DFT results

DFT (r2SCAN) gives NH₆PO₄ in I4̄2d (remark: signs depend on the cell's orientation) a d14 (SHG) of 0.62 pm/V.
DFT (r2SCAN) gives NbOF₃ in P2₁2₁2₁ (remark: signs depend on the cell's orientation) a d14 (SHG) of -0.25 pm/V.
DFT (r2SCAN) predicts that sillenite Bi₁₂GeO₂₀ (remark: signs depend on the cell's orientation) has a d14 (SHG) of 4.32 pm/V.
DFT (r2SCAN) predicts that TaON in I41md (remark: signs depend on the cell's orientation) has a d31 (SHG) of 27.8 pm/V and a d33 (SHG) of -13.7 pm/V.
DFT (r2SCAN) gives Au₃NbTe₄ in P4̄3m (remark: signs depend on the cell's orientation) a d14 (SHG) of 14.2 pm/V.
DFT (r2SCAN) gives MgIn₂GeO₆ in R3 (remark: signs depend on the cell's orientation) a d33 (SHG) of -1.93 pm/V, a d11 (SHG) of 0.91 pm/V, a d22 (SHG) of 0.53 pm/V and a d31 (SHG) of 0.14 pm/V.
DFT (r2SCAN) predicts that SiAs₄Se₈ in F4̄3m (remark: signs depend on the cell's orientation) has a d14 (SHG) of -24.0 pm/V.
DFT (r2SCAN) predicts that AuSiAs in C2 (remark: signs depend on the cell's orientation) has a d23 (SHG) of -209 pm/V, a d16 (SHG) of 87.9 pm/V, a d22 (SHG) of -50.0 pm/V and a d14 (SHG) of 29.2 pm/V.
DFT (r2SCAN) gives BaY₆Si₃B₆O₂₄F₂ in P3m1 (remark: signs depend on the cell's orientation) a d33 (SHG) of 3.58 pm/V, a d31 (SHG) of -1.87 pm/V and a d22 (SHG) of 0.38 pm/V.
DFT (r2SCAN) predicts that MgHgS2 in I-42d (remark: signs depend on the cell's orientation) has a d14 (SHG) of 20.6 pm/V.
DFT (r2SCAN) gives Ba8In8O19 in Cm (remark: signs depend on the cell's orientation) a d31 (SHG) of 1.81 pm/V, a d32 (SHG) of -1.26 pm/V, a d33 (SHG) of 1.14 pm/V, a d12 (SHG) of -0.73 pm/V, a d13 (SHG) of 0.47 pm/V and a d11 (SHG) of -0.38 pm/V.
DFT (r2SCAN) predicts that Ba₂CaBi₂ in Cmc2₁ (remark: signs depend on the cell's orientation) has a d32 (SHG) of -32.5 pm/V, a d33 (SHG) of 19.5 pm/V and a d31 (SHG) of 0.32 pm/V.
DFT (r2SCAN) gives Al₂SnO₄ in Ama2 (remark: signs depend on the cell's orientation) a d33 (SHG) of -2.76 pm/V, a d31 (SHG) of -0.97 pm/V and a d32 (SHG) of -0.57 pm/V.
DFT (r2SCAN) gives AgCd₂AlTe₄ in I4̄2m (remark: signs depend on the cell's orientation) a d14 (SHG) of -56.2 pm/V.
DFT (r2SCAN) predicts that ZnBeGe₂N₄ in I4̄ (remark: signs depend on the cell's orientation) has a d14 (SHG) of -4.64 pm/V and a d31 (SHG) of 0.30 pm/V.
DFT (r2SCAN) gives HgGeS in P3m1 (remark: signs depend on the cell's orientation) a d22 (SHG) of -61.3 pm/V, a d31 (SHG) of 5.18 pm/V and a d33 (SHG) of -4.33 pm/V.
DFT (r2SCAN) predicts that Bi₄O₄Se₃ in Amm2 (remark: signs depend on the cell's orientation) has a d33 (SHG) of -34.5 pm/V, a d32 (SHG) of -13.8 pm/V and a d31 (SHG) of -2.07 pm/V.
DFT (r2SCAN) gives C₄H₈ClLiO₂ in P2₁2₁2₁ (remark: signs depend on the cell's orientation) a d14 (SHG) of 0.03 pm/V.
DFT (r2SCAN) gives Ba2InSbS5 in Cmc21 (remark: signs depend on the cell's orientation) a d32 (SHG) of 5.27 pm/V, a d33 (SHG) of 4.29 pm/V and a d31 (SHG) of 2.63 pm/V.
DFT (r2SCAN) predicts that Ga₂Se₃ in I4₁md (remark: signs depend on the cell's orientation) has a d33 (SHG) of 9.97 pm/V and a d31 (SHG) of -3.28 pm/V.
DFT (r2SCAN) predicts that BaCaMgP₂ in Cmc2₁ (remark: signs depend on the cell's orientation) has a d33 (SHG) of -34.5 pm/V, a d31 (SHG) of -4.09 pm/V and a d32 (SHG) of 0.80 pm/V.
DFT (r2SCAN) predicts that Ag3TaSe4 in P-43m (remark: signs depend on the cell's orientation) has a d14 (SHG) of -3.03 pm/V.
DFT (r2SCAN) gives GaHfSbO6 in P42nm (remark: signs depend on the cell's orientation) a d33 (SHG) of 0.75 pm/V and a d31 (SHG) of 0.02 pm/V.
DFT (r2SCAN) gives TeSe₂O₆ in R3 (remark: signs depend on the cell's orientation) a d22 (SHG) of -3.80 pm/V, a d11 (SHG) of 3.42 pm/V, a d33 (SHG) of -2.02 pm/V and a d31 (SHG) of -0.36 pm/V.
DFT (r2SCAN) predicts that RhPSe in P213 (remark: signs depend on the cell's orientation) has a d14 (SHG) of -19.7 pm/V.
DFT (r2SCAN) predicts that NH₄Be₂(BO₃)F₂ in R3 (remark: signs depend on the cell's orientation) has a d11 (SHG) of -0.57 pm/V, a d22 (SHG) of 0.12 pm/V, a d33 (SHG) of -0.08 pm/V and a d31 (SHG) of -0.05 pm/V.
DFT (r2SCAN) gives BaSrMgAsP in Cmc2₁ (remark: signs depend on the cell's orientation) a d33 (SHG) of -28.8 pm/V, a d31 (SHG) of 4.08 pm/V and a d32 (SHG) of 0.88 pm/V.
DFT (r2SCAN) gives Ga₇BN₈ in Cm (remark: signs depend on the cell's orientation) a d11 (SHG) of -2.53 pm/V, a d13 (SHG) of 1.63 pm/V, a d12 (SHG) of 1.44 pm/V, a d33 (SHG) of 0.85 pm/V, a d32 (SHG) of -0.35 pm/V and a d31 (SHG) of 0.14 pm/V.
DFT (r2SCAN) gives ordered Hf₀.₈₇₅Zr₀.₁₂₅O₂ in P1 (remark: signs depend on the cell's orientation) a d16 (SHG) of 3.51 pm/V, a d12 (SHG) of -3.42 pm/V, a d13 (SHG) of 3.19 pm/V, a d23 (SHG) of -3.13 pm/V, a d11 (SHG) of 0.33 pm/V and a d22 (SHG) of -0.21 pm/V.
DFT (r2SCAN) predicts that Ag3NbSe4 in P-43m (remark: signs depend on the cell's orientation) has a d14 (SHG) of -3.98 pm/V.
DFT (r2SCAN) predicts that ordered Mg₀.₂₅Zn₀.₇₅Te in I4̄2m (remark: signs depend on the cell's orientation) has a d14 (SHG) of -37.8 pm/V.
DFT (r2SCAN) predicts that BaSr₂MoN₄ in Pmn2₁ (remark: signs depend on the cell's orientation) has a d33 (SHG) of -14.0 pm/V, a d32 (SHG) of 9.06 pm/V and a d31 (SHG) of 8.48 pm/V.